First-principles data

ThLaN2I (space group I4mm) was studied in r2SCAN+rVV10, where its Debye average elastic wave velocity (vm) equals 1.91 km/s, its max. P-wave velocity VP over all directions equals 4.76 km/s, its lowest elastic wave velocity along any direction equals 1.21 km/s, its polycrystalline acoustic impedance equals 25.1 MRayl and its Cahill minimum thermal conductivity κ_min at room temperature equals 0.47 W m-1 K-1.